Simulation summary

| Compound | Space group | Case | experiment | Functional | Remark | Result |
|---|---|---|---|---|---|---|
| Mg5ZnO6 | P-3m1, No. 164 | at 10 GPa | - | r²SCAN | - | Tr(κL)/3 at 300 K 25.30 W m-1 K-1; lattice thermal conductivity κ⊥ (normal to c) at 300 K 30.47 W m-1 K-1; phonon thermal conductivity along the c-axis at 300 K 14.96 W m-1 K-1; lattice thermal conductivity (κxx + κyy + κzz)/3 at 300 K with one isotope per element 27.67 W m-1 K-1 |
| Al4PN3 | P-43m, No. 215 | - | - | r²SCAN | doubtful | Tr(κL)/3 at 300 K 69.62 W m-1 K-1; lattice thermal conductivity (κxx + κyy + κzz)/3 at 300 K with one isotope per element 69.64 W m-1 K-1 |
| Al3PAs2 | P63mc, No. 186 | -2% uniaxial strain along [1-100] | - | PET-OMAD-S+D3(BJ) (machine-learned potential) | - | Tr(κL)/3 at 300 K 33.30 W m-1 K-1; lattice thermal conductivity κ⊥ (normal to c) at 300 K 36.44 W m-1 K-1; phonon thermal conductivity along the c-axis at 300 K 27.03 W m-1 K-1; lattice thermal conductivity (κxx + κyy + κzz)/3 at 300 K with one isotope per element 33.30 W m-1 K-1 |
| MgZnO2 | P-3m1 | at 10 GPa | - | PET-OMat-S+D3(BJ) (machine-learned potential) | - | Tr(κL)/3 at 300 K 10.05 W m-1 K-1; lattice thermal conductivity κ⊥ (normal to c) at 300 K 11.08 W m-1 K-1; phonon thermal conductivity along the c-axis at 300 K 8.005 W m-1 K-1; lattice thermal conductivity (κxx + κyy + κzz)/3 at 300 K with one isotope per element 10.33 W m-1 K-1 |
| ordered SiSe1.5S0.5 | C2, No. 5 | - | - | PET-OMAD-S+D3(BJ) (machine-learned potential) | doubtful: it relaxed to a cell whose proportions differ from the given one's by over 8% | Tr(κL)/3 at 300 K 4.787 W m-1 K-1; lattice thermal conductivity (κxx + κyy + κzz)/3 at 300 K with one isotope per element 4.940 W m-1 K-1 |
| CaZn3Se4 | P-43m, No. 215 | - | - | PET-MAD-S 1.6 (machine-learned potential) | - | Tr(κL)/3 at 300 K 4.686 W m-1 K-1; lattice thermal conductivity (κxx + κyy + κzz)/3 at 300 K with one isotope per element 4.812 W m-1 K-1 |
| AlB2N3 | P3m1, No. 156 | -1% biaxial strain in the (11-20) plane | - | PET-OMAD-S (machine-learned potential) | - | Tr(κL)/3 at 300 K 125.5 W m-1 K-1; lattice thermal conductivity κ⊥ (normal to c) at 300 K 147.3 W m-1 K-1; phonon thermal conductivity along the c-axis at 300 K 81.92 W m-1 K-1; lattice thermal conductivity (κxx + κyy + κzz)/3 at 300 K with one isotope per element 134.9 W m-1 K-1 |
| wurtzite cadmium selenide | - | +3.38% shear strain between [1-100] and [0001] | unstrained CdSe (wurtzite, P63mc): thermal conductivity = 0.09 W/(cm K) (300 K) | PBEsol | doubtful | Tr(κL)/3 at 300 K 7.054 W m-1 K-1; lattice thermal conductivity (κxx + κyy + κzz)/3 at 300 K with one isotope per element 7.230 W m-1 K-1 |